According to r²SCAN, the (20-21) surface of Ti2InC (P63/mmc) has a surface energy of 1.97 J/m2. At the r²SCAN level, LaAlN2 (lanthanum aluminum nitride) (Pna2_1, orthorhombic) shows a density of 5.35 g/cm³, an energy above competing phases of 125 meV/atom and a cohesive energy of 5.75 eV/atom.